Ti$_2$VO$_5$ [Cmcm], (110) surface; r2SCAN; surface energy: 0.90 J/m²